First-principles data

* Ta at the Σ9 (114)[1-10] symmetric tilt grain boundary in bcc W, substituting for W, 4.69 solute atoms per nm²: PBEsol + SOC + Landauer transport (remark: the same calculation in r2SCAN missed its lab check on pure metals' clean boundaries; may not be converged) specific resistance added to the clean boundary's -0.080 fΩ m², specific resistance 1.52 fΩ m², mean electron reflection probability 55.1 %, Landauer conductance per area 0.3627 ×10¹⁵ S/m²
* Ta-containing symmetric tilt CSL boundary Σ13 (510)[001] in fcc-Cu, solute in place of Cu, solute density per area 3.07 nm⁻²: PBEsol + Landauer transport (remark: the same calculation in r2SCAN missed its lab check on pure metals' clean boundaries; may not be converged) specific resistance added to the clean boundary's 0.348 fΩ m², specific resistance 0.460 fΩ m², mean electron reflection probability 34.2 %, Landauer conductance per area 0.7449 ×10¹⁵ S/m²
* Co impurity at the fcc Ir Σ9 (221)[1-10] symmetric tilt GB, solute in place of Ir, solute density per area 4.51 nm⁻²: LDA + Landauer transport (remark: the same calculation in r2SCAN missed its lab check on pure metals' clean boundaries; the functionals differ widely on the added resistance; what a magnetic solute adds depends strongly on the functional; may not be converged) specific resistance added to the clean boundary's 0.107 fΩ m², specific resistance 0.713 fΩ m², mean electron reflection probability 58.6 %, Landauer conductance per area 0.8220 ×10¹⁵ S/m²